Formula; Space group; Case; Method; Remark; O 1s binding energy shift relative to defect-free bulk in the initial-state approximation (single atom 2.1 Å from the defect centre) [eV]; O 1s binding energy shift relative to defect-free bulk in the initial-state approximation (single atom 2.2 Å from the defect centre) [eV]; O 1s binding energy shift relative to defect-free bulk in the initial-state approximation (single atom 2.3 Å from the defect centre) [eV]; Initial-state ΔE_B(O 1s), defective minus perfect crystal, for a single atom 2.4 Å from the defect centre (lower signed value of 2 site types there) [eV]; Initial-state ΔE_B(O 1s) w.r.t. perfect crystal (one atom at r = 2.4 Å from defect center, higher-valued of 2 site types at this r) [eV]; Initial-state O 1s BE shift vs. the perfect crystal (avg. of 2 atoms, 2.5 Å from defect center) [eV]
monoclinic HfO2; #14; hafnium monovacancy (V(Hf)), q = -4; r²SCAN; such values missed their lab check; -1.68; -1.62; -1.50; -1.49; -1.33; -1.50